First-principles data

At the r2SCAN+U level, AlCrO4H2 (No. 6) shows an E_f of -2.23 eV per atom. According to r2SCAN+rVV10, Lu2NCl2 (P-3m1) has an E_f of -2.29 eV per atom. At the r2SCAN+rVV10 level, the Ti-Mn-Cu-Sn compound TiMn4Cu2Sn (No. 38) shows an E_f of -0.06 eV per atom. At the r2SCAN+rVV10 level, neodymium telluride (NdTe3) (No. 63) shows an E_f of -1.16 eV per atom. At the r2SCAN+rVV10 level, Mg2Al2SbN5 (P21) shows an E_f of -1.02 eV per atom. According to r2SCAN meta-GGA, chromium vanadium sulfide (Cr2VS4) (No. 12) has an E_f of -1.16 eV per atom. According to r2SCAN meta-GGA, barium niobium oxide (Ba3Nb4O12) (No. 123) has an E_f of -3.11 eV per atom. According to HSE06 hybrid DFT, copper gold iodide (CuAuI4) (No. 13) has an E_f of -0.17 eV per atom.